DFT results

CuAu-ordered GaAlAs2 (P-4m2) was studied in DFT-r2SCAN, where its strongest IR peak position equals 354 cm⁻¹, its intensity of the strongest infrared line equals 488 km/mol, its IR intensity summed over all modes equals 1046 km/mol and its frequency of the highest polar LO mode equals 393 cm⁻¹.
Tm(SeO$_{3}$)F (P2$_{1}$/c) was studied in DFT-r2SCAN, where its strongest IR peak position equals 749 cm⁻¹, its intensity of the strongest infrared line equals 589 km/mol, its IR intensity summed over all modes equals 3256 km/mol and its frequency of the highest polar LO mode equals 876 cm⁻¹.
Ni$_{2}$Fe$_{3}$P$_{6}$TeO$_{24}$ (R3) was studied in r2SCAN+U and HSE06, where its strongest IR peak position equals 782 cm⁻¹, its intensity of the strongest infrared line equals 3730 km/mol, its IR intensity summed over all modes equals 36528 km/mol and its frequency of the highest polar LO mode equals 1284 cm⁻¹.
Within r2SCAN+U and HSE06, Mg$_{6}$FeO$_{8}$ (Fm$\bar{3}$m) is found to have a strongest IR peak position of 432 cm⁻¹, an intensity of the strongest infrared line of 3508 km/mol, an IR intensity summed over all modes of 8362 km/mol and a frequency of the highest polar LO mode of 711 cm⁻¹.
Within DFT-r2SCAN, beryllium monosulfide (R3m) is found to have a strongest IR peak position of 564 cm⁻¹, an intensity of the strongest infrared line of 727 km/mol, an IR intensity summed over all modes of 1152 km/mol and a frequency of the highest polar LO mode of 674 cm⁻¹.
Ni$_{5}$(PO$_{4}$)$_{4}$ (P$\bar{1}$) was studied in r2SCAN+U and HSE06, where its strongest IR peak position equals 1188 cm⁻¹, its intensity of the strongest infrared line equals 2944 km/mol, its IR intensity summed over all modes equals 19848 km/mol and its frequency of the highest polar LO mode equals 1253 cm⁻¹.
Rb$_{3}$Mo$_{2}$Cl$_{9}$ (P6$_{3}$/mmc) was studied in r2SCAN+U+rVV10 and HSE06, where its strongest IR peak position equals 329 cm⁻¹, its intensity of the strongest infrared line equals 546 km/mol, its IR intensity summed over all modes equals 1320 km/mol and its frequency of the highest polar LO mode equals 348 cm⁻¹.
PtP$_{2}$O$_{6}$F$_{2}$ (P$\bar{3}$) was studied in r2SCAN+rVV10 and r2SCAN, where its strongest IR peak position equals 1037 cm⁻¹, its intensity of the strongest infrared line equals 6098 km/mol, its IR intensity summed over all modes equals 8446 km/mol and its frequency of the highest polar LO mode equals 1187 cm⁻¹.
MoO2Cl2·H2O (Pmn21) was studied in r2SCAN+rVV10 and r2SCAN, where its strongest IR peak position equals 771 cm⁻¹, its intensity of the strongest infrared line equals 1855 km/mol, its IR intensity summed over all modes equals 5753 km/mol and its frequency of the highest polar LO mode equals 3734 cm⁻¹.
BaCrSeO6 (C2) was studied in r2SCAN and HSE06, where its strongest IR peak position equals 416 cm⁻¹, its intensity of the strongest infrared line equals 1237 km/mol, its IR intensity summed over all modes equals 6611 km/mol and its frequency of the highest polar LO mode equals 761 cm⁻¹.
Within DFT-r2SCAN, BaSn(SO4)2 (P-3) is found to have a strongest IR peak position of 1042 cm⁻¹, an intensity of the strongest infrared line of 5892 km/mol, an IR intensity summed over all modes of 9738 km/mol and a frequency of the highest polar LO mode of 1170 cm⁻¹.
Within DFT-r2SCAN, KLi$_{3}$PbO$_{4}$ (P$\bar{1}$) is found to have a strongest IR peak position of 475 cm⁻¹, an intensity of the strongest infrared line of 570 km/mol, an IR intensity summed over all modes of 4453 km/mol and a frequency of the highest polar LO mode of 662 cm⁻¹.
RuCa2F8 (C2/m) was studied in r2SCAN and HSE06, where its strongest IR peak position equals 650 cm⁻¹, its intensity of the strongest infrared line equals 615 km/mol, its IR intensity summed over all modes equals 3429 km/mol and its frequency of the highest polar LO mode equals 731 cm⁻¹.
Within DFT-r2SCAN, Ba$_{2}$GeSi$_{3}$O$_{10}$ (P2$_{1}$) is found to have a strongest IR peak position of 936 cm⁻¹, an intensity of the strongest infrared line of 1249 km/mol, an IR intensity summed over all modes of 10244 km/mol and a frequency of the highest polar LO mode of 1144 cm⁻¹.
Within PBEsol+U, α-Sr$_{2}$VO$_{4}$ (I4/mmm) is found to have a strongest IR peak position of 127 cm⁻¹, an intensity of the strongest infrared line of 2549 km/mol, an IR intensity summed over all modes of 9125 km/mol and a frequency of the highest polar LO mode of 701 cm⁻¹.
manganotantalite (manganese(II) tantalate) was studied in r2SCAN+U and HSE06, where its strongest IR peak position equals 242 cm⁻¹, its intensity of the strongest infrared line equals 1399 km/mol, its IR intensity summed over all modes equals 10015 km/mol and its frequency of the highest polar LO mode equals 877 cm⁻¹.
Within r2SCAN+U and HSE06, Sr2FeSbO6 (C2/m) is found to have a strongest IR peak position of 256 cm⁻¹, an intensity of the strongest infrared line of 1374 km/mol, an IR intensity summed over all modes of 9342 km/mol and a frequency of the highest polar LO mode of 752 cm⁻¹.
demicheleite-(Cl) (BiSCl) (Pnma) was studied in r2SCAN+rVV10 and r2SCAN, where its strongest IR peak position equals 71 cm⁻¹, its intensity of the strongest infrared line equals 493 km/mol, its IR intensity summed over all modes equals 1107 km/mol and its frequency of the highest polar LO mode equals 310 cm⁻¹.
CdAl$_{4}$O$_{7}$ (C2/c) was studied in DFT-r2SCAN, where its strongest IR peak position equals 759 cm⁻¹, its intensity of the strongest infrared line equals 1257 km/mol, its IR intensity summed over all modes equals 7801 km/mol and its frequency of the highest polar LO mode equals 988 cm⁻¹.
C$_{12}$H$_{10}$Cl$_{2}$HgN$_{2}$O$_{4}$ (P$\bar{1}$) was studied in r2SCAN+rVV10 and r2SCAN, where its strongest IR peak position equals 2868 cm⁻¹, its intensity of the strongest infrared line equals 10790 km/mol, its IR intensity summed over all modes equals 18108 km/mol and its frequency of the highest polar LO mode equals 3193 cm⁻¹.
Lu$_{2}$MoO$_{6}$ (I$\bar{4}$2m) was studied in DFT-r2SCAN, where its strongest IR peak position equals 801 cm⁻¹, its intensity of the strongest infrared line equals 2835 km/mol, its IR intensity summed over all modes equals 7643 km/mol and its frequency of the highest polar LO mode equals 987 cm⁻¹.
Within DFT-r2SCAN, zircon-type lutetium vanadate is found to have a strongest IR peak position of 799 cm⁻¹, an intensity of the strongest infrared line of 2851 km/mol, an IR intensity summed over all modes of 5544 km/mol and a frequency of the highest polar LO mode of 972 cm⁻¹.
Tl$_{2}$Au$_{2}$P$_{2}$Se$_{6}$ (C2/m) was studied in r2SCAN+rVV10 and r2SCAN, where its strongest IR peak position equals 455 cm⁻¹, its intensity of the strongest infrared line equals 630 km/mol, its IR intensity summed over all modes equals 1472 km/mol and its frequency of the highest polar LO mode equals 468 cm⁻¹.
Within DFT-r2SCAN, BaSr$_{4}$O$_{5}$ (C2/m) is found to have a strongest IR peak position of 183 cm⁻¹, an intensity of the strongest infrared line of 1726 km/mol, an IR intensity summed over all modes of 6563 km/mol and a frequency of the highest polar LO mode of 465 cm⁻¹.
Mg6NiO8 (Fm-3m) was studied in r2SCAN+U, where its strongest IR peak position equals 456 cm⁻¹, its intensity of the strongest infrared line equals 4258 km/mol, its IR intensity summed over all modes equals 7571 km/mol and its frequency of the highest polar LO mode equals 688 cm⁻¹.
calcium thiocyanate (C2/c) was studied in DFT-r2SCAN, where its strongest IR peak position equals 2088 cm⁻¹, its intensity of the strongest infrared line equals 1578 km/mol, its IR intensity summed over all modes equals 3551 km/mol and its frequency of the highest polar LO mode equals 2126 cm⁻¹.
Within r2SCAN and HSE06, zinc-blende MnSe (F-43m) is found to have a strongest IR peak position of 215 cm⁻¹, an intensity of the strongest infrared line of 332 km/mol, an IR intensity summed over all modes of 332 km/mol and a frequency of the highest polar LO mode of 259 cm⁻¹.
Within PBEsol+U, monoclinic Gd$_{2}$MoO$_{6}$ is found to have a strongest IR peak position of 690 cm⁻¹, an intensity of the strongest infrared line of 1313 km/mol, an IR intensity summed over all modes of 9054 km/mol and a frequency of the highest polar LO mode of 857 cm⁻¹.
Within r2SCAN+U and HSE06, V$_{3}$Mo(PO$_{4}$)$_{6}$ (P1) is found to have a strongest IR peak position of 961 cm⁻¹, an intensity of the strongest infrared line of 6839 km/mol, an IR intensity summed over all modes of 68889 km/mol and a frequency of the highest polar LO mode of 1205 cm⁻¹.
Within r2SCAN+rVV10 and HSE06, Rb2CuCl4 (Cmce) is found to have a strongest IR peak position of 232 cm⁻¹, an intensity of the strongest infrared line of 161 km/mol, an IR intensity summed over all modes of 659 km/mol and a frequency of the highest polar LO mode of 315 cm⁻¹.
Y2Zr2O7 (Fd-3m) was studied in DFT-r2SCAN, where its strongest IR peak position equals 331 cm⁻¹, its intensity of the strongest infrared line equals 5418 km/mol, its IR intensity summed over all modes equals 13266 km/mol and its frequency of the highest polar LO mode equals 694 cm⁻¹.
AgIn(BF$_{4}$)$_{2}$ (P$\bar{3}$) was studied in DFT-r2SCAN, where its strongest IR peak position equals 1037 cm⁻¹, its intensity of the strongest infrared line equals 2900 km/mol, its IR intensity summed over all modes equals 4570 km/mol and its frequency of the highest polar LO mode equals 1123 cm⁻¹.